According to LAK on r2SCAN geometries, a Zn atom (bonded to 4 O at 1.92 to 2.18 Å) in amorphous InGaZnO4 of low density (5.24 g/cm³) (defect-free, quenched sample 4) (remark: such values missed their lab check; a learned potential made the glass) has a ⁶⁷Zn quadrupole coupling constant (C_Q) of 32.5 MHz.